- ZnInGaO4 (indium gallium zinc oxide) (R3m), Mg at the Ga position (Mg(Ga)), ordered cell, defect charge -1, defect density 1e20 cm⁻³, scattering by free carriers not included: r2SCAN + T-matrix and Boltzmann transport (remark: this method missed its lab check on dopants that give free carriers; the real, disordered material conducts heat much less well) average phonon-defect scattering rate at 0.5 THz due to the mass difference only 0.0024 ns⁻¹, average phonon-defect scattering rate at 1 THz due to the mass difference only 0.036 ns⁻¹, average phonon-defect scattering rate at 1.5 THz due to the mass difference only 0.18 ns⁻¹, average phonon-defect scattering rate at 2 THz due to the mass difference only 0.51 ns⁻¹, average phonon-defect scattering rate at 3 THz due to the mass difference only 0.91 ns⁻¹, average phonon-defect scattering rate at 4 THz due to the mass difference only 3.0 ns⁻¹
- PH3 on the Si(100)-(2×1):F surface, one F on every dimer atom, associative (non-dissociative) adsorption at 0.85 nm⁻²: r2SCAN+rVV10 surface deformation energy 0.06 eV, distortion energy of the adsorbate, E_dist,ads 0.02 eV, interaction energy between the deformed adsorbate and the deformed surface -0.42 eV, dispersion component of the adsorption energy from the nonlocal correlation functional -0.15 eV, adsorption ΔZPE 0.06 eV, top harmonic vibrational wavenumber of the adsorbate 2444 1/cm
- Ti(NH3)I2(a) → Ti(NH3)I(a) + I(a) on TiN(100)-N/Ti: r2SCAN+rVV10//rev-vdW-DF2 (remark: the same calculation in rev-vdW-DF2 missed its lab check; the top lies below the separated reactants or products) E_a from the adsorbed reactant 0.50 eV
- amorphous TiO2 with 4.1 OH per nm², reaction O-[C4H12NSi]* + HfCl4 → O-HfCl3* + [C4H12NSi]Cl* at a full inhibitor layer of bis(dimethylamino)dimethylsilane (bound by SiMe2(NMe2)2 + H* → SiC4H12N* + C2H7N; 2.0 per nm²), less one molecule per cell,, 1.46 nm² cell, gas at 10 Pa: transition-state theory on r2SCAN+rVV10 (remark: not checked against measurements; a higher saddle may lie on the way; one patch of a glass that a learned potential made; with estimated vibrations) log10(ν / s⁻¹) of the reaction out of the adsorbed state at 250 °C 13.1, decadic logarithm of the rate coefficient in s⁻¹ for reaction out of the adsorbed state at 250 °C -1.2
- Co (cobalt) (Fm-3m), bound vacancy–oxygen pair, FM order, equilibrium vacancy population, H2O/H2 mixture at 1 bar per gas, ignoring compound formation: r2SCAN on rescaled RPBE geometries (remark: not checked against measurements; this functional tends to overestimate metals' moments) log₁₀ c_eq (dissolved O atoms per host atom, T = 100 °C) -37.1, log₁₀ c_eq (dissolved O atoms per host atom, T = 400 °C) -21.0, log₁₀ c_eq (dissolved O atoms per host atom, T = 800 °C) -13.4
- the gas-phase dissociation ZrF2Cl → ZrF2 + Cl: r2SCAN-D4//ωB97X-D3(BJ) (remark: not checked against measurements; a ground state's spin is unsure) bond dissociation energy at 0 K 5.38 eV
- a-InGaZnO (In:Ga:Zn = 1:4:1), random atom, without defects: LAK ΔSCF on r2SCAN geometries (remark: not checked against measurements; a learned potential made the glass) In 3d chemical shift with respect to the average In 3d binding energy in the defect-free film, highest of 4 sites 0.11 eV, 1-sigma scatter of the indium 3d core-electron binding energy shift (ΔCEBE) across 4 sites 0.26 eV, mean O 1s core-level binding-energy shift over 16 sites (relative to the O mean in the defect-free film) 0.19 eV, minimum ΔE_B(O 1s) over 16 sites, referenced to the mean for O in the defect-free film -0.43 eV, O 1s chemical shift with respect to the average O 1s binding energy in the defect-free film, highest of 16 sites 1.09 eV, 1-sigma scatter of the oxygen 1s core-electron binding energy shift (ΔCEBE) across 16 sites 0.44 eV
- dissociation of adsorbed Al(CH3)3 into adsorbed Al(CH3)2 and CH3 on Cl-precovered, Al-terminated θ-CuAl2(001) (5.5 Cl/nm²), in-plane cell area 1.46 nm²: RPBE//rev-vdW-DF2 (remark: the surface itself rearranges; the layer rearranges into a higher form than its reference, and a lower one may exist; it binds differently on the clean surface) transition-state destabilisation relative to the clean surface, both energies referenced to the gas (positive = less stable) 0.90 eV
- O vacancy with 2 N replacing 2 neighboring O near the a-SiO2/a-InGaZnO4 interface (model 2), 0.5 Å from interface 2 on the amorphous InGaZnO4 side: HSE06 hybrid DFT (remark: one site in one model; a metastable level; the glass itself may hold the carrier; the defect moves or rebonds away from this site; includes a wider rearrangement of the stack; this method missed its lab check) (-1/-2) charge transition level above the VBM of amorphous InGaZnO4 1.96 eV
- amorphous In-Ga oxide (In:Ga = 1:2), O atom (bonded to 2 In and 1 Ga at 1.86 to 2.17 Å), defect-free, quenched sample 2: LAK on r2SCAN geometries (remark: such values missed their lab check; a learned potential made the glass) nuclear quadrupole coupling constant C_Q of ¹⁷O -3.54 MHz
- W/Ag(100), single adatom at a close-packed step: transition-state theory on r2SCAN+rVV10 (remark: this method missed its lab check on barriers; the adatom is metastable, as it's lower once it enters or rearranges the surface; the prefactor is assumed, and may be tenfold off) Γ_ex per path for step descent at 25 °C 4.1e+06 s⁻¹, Γ_ex per path for step descent at 100 °C 5.8e+07 s⁻¹, Γ_ex per path for step descent at 250 °C 1.2e+09 s⁻¹, Γ_ex per path for step descent at 400 °C 6.3e+09 s⁻¹
- gas-phase ion-pair formation e⁻ + Ru(CO)2(CNMe) → Ru(CO)(CNMe)⁻ + CO⁺ + e⁻, CNMe: methyl isocyanide: CCSD(T)//ωB97X-D3(BJ) (remark: not checked against measurements) E_th (thermochemical, 0 K) 14.76 eV
- amorphous In2O3, O atom (bonded to 3 In; 2.83 Å from the defect) at interstitial H (charge +1; as a hydroxyl; nearest metals In at 2.6 Å, In at 2.6 Å, In at 2.6 Å, In at 3.1 Å and In at 3.5 Å): r2SCAN meta-GGA (remark: not checked against measurements; a learned potential made the glass; without the cell's charged background, about 0.2 eV higher per unit of positive charge; with the core hole its sign may differ) initial-state O 1s core-level shift (CLS) from the mean O binding energy in the defect-free film -0.46 eV, O 1s BE shift (initial state only, same atom, defective minus pristine) 0.10 eV
- ZrO2, tetragonal, S.G. P42/nmc, 6.25% of cation sites occupied by Ge, in-plane lattice fixed to the polar phase's (001) plane at -1% biaxial strain, most stable orientation of this phase, one Zr30Ge2O64 special quasirandom structure: r2SCAN+rVV10 effective coordination number (ECN) of Ge 4.0, average first-shell bond length of Ge 1.795 Å, effective coordination number (ECN) of Zr 6.5, average first-shell bond length of Zr 2.137 Å, effective coordination number (ECN) of O 3.0, average first-shell bond length of O 2.098 Å
- individual Cu adatom on a one-atom-thick Ru overlayer lattice-matched to its Cu(111) substrate: transition-state theory on RPBE (remark: not checked against measurements; the adatom is metastable, as it's lower once it enters or rearranges the surface; the adatom is partly embedded, or the surface buckles under it; the program warned about an electronic state; the added element's arrangement is assumed; the prefactor is assumed, and may be tenfold off) rate constant k_hop(25 °C) per path, easiest direction 3.5e+10 s⁻¹, rate constant k_hop(100 °C) per path, easiest direction 1.2e+11 s⁻¹
- wurtzite-type Al0.75Sc0.25N containing Hf at 6.25% of cation sites and charge-balancing cation vacancies at 2.08% of cation sites, no applied stress, one quasirandom Al32Sc12Hf3N48 supercell, single-domain homogeneous reversal by way of the h-BN-type structure: r2SCAN+rVV10 mean anion displacement between the two polarization states, relative to the cations 0.958 Å, path-averaged effective charge of an anion -3.03 e